Calculated properties

cubic Ta(100)/orthorhombic InGaN2(010) [wurtzite (10-10)] interface | r2SCAN+rVV10 with HSE06 band edges (remark: this method failed a lab check: a barrier's change between two metals on one substrate) | n-SBH: -0.458 eV | p-SBH: 2.05 eV
Fm-3m CaTe(100) on P-3m1 Nd2O3(0001) | r2SCAN+rVV10 with HSE06 band edges (remark: 4f levels left out) | hole barrier from CaTe into Nd2O3: 2.26 eV | electron barrier from Nd2O3 into CaTe: -0.984 eV
film of hexagonal WS2(0001) on rhombohedral Al2O3(0001) | r2SCAN+rVV10 | separation work: 0.463 J m-2 | minimum interfacial distance: 2.84 angstrom | potential step due to the interface dipole: -0.603 eV
film of cubic Cu(111) on cubic BAs(111)B | r2SCAN+rVV10 | minimum interfacial distance: 1.89 angstrom | potential step due to the interface dipole: -0.318 eV
Fm-3m La(110) on Pnma PtSi(101) | r2SCAN+rVV10 | separation work: 3.22 J m-2 | minimum interfacial distance: 2.96 angstrom | contact potential difference Φ(La) − Φ(PtSi): -2.21 eV
film of cubic Si(111) on orthorhombic BeO2H2(001), fit 2 | r2SCAN+rVV10 | separation work: 1.04 J m-2 | minimum interfacial distance: 1.78 angstrom | potential step due to the interface dipole: 2.73 eV
hexagonal K3Sb(10-10)/tetragonal CuInS2(101) | r2SCAN+rVV10 with HSE06 band edges | hole barrier from K3Sb into CuInS2: 0.323 eV | electron barrier from CuInS2 into K3Sb: 0.00341 eV
film of cubic LaMg3(100) on tetragonal SrMoO4(001) | r2SCAN+rVV10 | minimum interfacial distance: 2.37 angstrom | potential step due to the interface dipole: -0.260 eV
Ta/Ge(111) | r²SCAN | specific interface energy γi: 0.344 J m-2
B2 FeCo [Pm-3m] | r²SCAN | maximum atomic magnetic moment μ_max: 3.09 μB | magnetization: 2.46 T | Fermi-level spin polarization magnitude: 18 % | energy gain of the FM state over the most stable alternative spin configuration: 339 meV per magnetic atom [measured: ordered moment 2.9 μB (for Fe), saturation magnetisation 2.433 T (wairauite)]
film of tetragonal Sn(101) on orthorhombic NbB(001) | r2SCAN+rVV10 | separation work: 2.60 J m-2 | minimum interfacial distance: 2.27 angstrom | contact potential difference Φ(Sn) − Φ(NbB): 0.750 eV
P63mc ZnS(10-10) [4H polytype] on P63cm YInO3(11-20) | r2SCAN+rVV10 with HSE06 band edges | hole barrier from ZnS into YInO3: 1.31 eV | electron barrier from YInO3 into ZnS: 1.18 eV
interface of Zn0.1875Cd0.8125Se with Zn0.375Cd0.25Mg0.375Se0.8125Te0.1875 (substrate: InP(001)) | HSE06+SOC | electron barrier from Zn0.1875Cd0.8125Se into Zn0.375Cd0.25Mg0.375Se0.8125Te0.1875: 0.625 eV | hole barrier from Zn0.1875Cd0.8125Se into Zn0.375Cd0.25Mg0.375Se0.8125Te0.1875: -0.0371 eV | calculated band gap Eg of Zn0.1875Cd0.8125Se: 1.46 eV | calculated band gap Eg of Zn0.375Cd0.25Mg0.375Se0.8125Te0.1875: 2.05 eV
InOBr on MgAl2Se4 | r2SCAN+rVV10 | areal binding energy: 10.1 meV/Å^2 | interlayer distance d: 3.56 angstrom | interface dipole barrier: -0.000798 eV
P6/mmm YB2(10-11) on R-3c AlF3(01-12) | r2SCAN+rVV10 (remark: this method failed a lab check: work of separation) | separation work: 0.880 J m-2
cubic Au(100)/monoclinic Sc2Si2O7(110) interface, fit 3 | r2SCAN+rVV10 with HSE06 band edges (remark: this method failed a lab check: a barrier's change between two metals on one substrate) | n-SBH: 2.48 eV | p-SBH: 3.91 eV
film of tetragonal Sn(100) on orthorhombic TaNi3(100) | r2SCAN+rVV10 | separation work: 2.73 J m-2 | minimum interfacial distance: 2.51 angstrom | contact potential difference Φ(Sn) − Φ(TaNi3): -0.841 eV
film of cubic Cu(111) on rhombohedral MgB9N(0001) | r2SCAN+rVV10 | minimum interfacial distance: 2.09 angstrom | potential step due to the interface dipole: 0.305 eV
monoclinic SrNb2O6(010)/cubic SrTiO3(110) | r2SCAN+rVV10 with HSE06 band edges | hole barrier from SrNb2O6 into SrTiO3: -0.732 eV | electron barrier from SrTiO3 into SrNb2O6: 0.443 eV
Fm-3m Na2O(111) on R-3m GeSb2Te4(0001) | r2SCAN+rVV10 with HSE06 band edges | hole barrier from Na2O into GeSb2Te4: -0.416 eV | electron barrier from GeSb2Te4 into Na2O: 2.95 eV
film of cubic Al(111) on orthorhombic Ga(001) | r2SCAN+rVV10 | separation work: 1.44 J m-2 | minimum interfacial distance: 2.55 angstrom | contact potential difference Φ(Al) − Φ(Ga): -0.0271 eV
interface of Al0.25Ga0.75As0.0625Sb0.9375 with InAs (substrate: GaSb(001)) | HSE06+SOC | electron barrier from Al0.25Ga0.75As0.0625Sb0.9375 into InAs: -1.01 eV | hole barrier from Al0.25Ga0.75As0.0625Sb0.9375 into InAs: 0.450 eV | calculated band gap Eg of Al0.25Ga0.75As0.0625Sb0.9375: 0.827 eV | calculated band gap Eg of InAs: 0.263 eV
Co6GaGe [#123] | r²SCAN | misfit strain for the best symmetry-preserving match to InP(001): 4.4 % | smallest commensurate supercell area on InP(001) with strain ≤ 2%: 140 Å² | in-plane strain for the best simple symmetry-conserving match to (001)-oriented InP: 4.4 % | misfit strain for the best simple lattice match to InP(001): 4.4 %
Pm-3m YMg(110) on F-43m ScPdSb(100), fit 3 | r2SCAN+rVV10 | minimum interfacial distance: 2.61 angstrom | potential step due to the interface dipole: -0.105 eV
film of hexagonal Sr(10-10) on orthorhombic Sr3GeO(010) | r2SCAN+rVV10 | minimum interfacial distance: 2.31 angstrom | potential step due to the interface dipole: 0.628 eV
film of tetragonal Zr3GeO8(001) on cubic Ca2Ta2O7(100) | r2SCAN+rVV10 | minimum interfacial distance: 2.00 angstrom | potential step due to the interface dipole: -0.959 eV
BiITe/In2Se3-up van der Waals heterostructure | r2SCAN+rVV10 | areal binding energy: 12.4 meV/Å^2 | interlayer distance d: 3.54 angstrom | interface dipole barrier: -0.154 eV
film of monoclinic ZrTe3(001) on hexagonal Ru(0001) | r2SCAN+rVV10 | separation work: 1.83 J m-2 | minimum interfacial distance: 2.65 angstrom | contact potential difference Φ(ZrTe3) − Φ(Ru): -0.127 eV
NiAs-type IrSb | r2SCAN+rVV10 | density ρ: 13.48 g/cm³ | decomposition energy (negative if stable): 100 meV per atom | E_coh: 5.42 eV per atom | D(EF): 0.44 per eV per atom
monolayer GaS on Os(0001) | r2SCAN+rVV10 | energy per unit area to separate the interface into unrelaxed slabs: 0.958 J m-2 | monolayer–substrate separation: 2.36 angstrom | contact work function: 5.48 eV | shift of the vacuum level caused by the 2D overlayer: -1.21 eV
2H delafossite AgAlO2 | r²SCAN | shear modulus: 64 GPa | Young modulus: 171 GPa
Cd4Al6O12Te [I-43m] | an optimally tuned hybrid (PBE-based) | tuned fraction of short-range exact exchange: 39.1 % | Wannier spread Ω of the orbital used for tuning: 3.13 Å²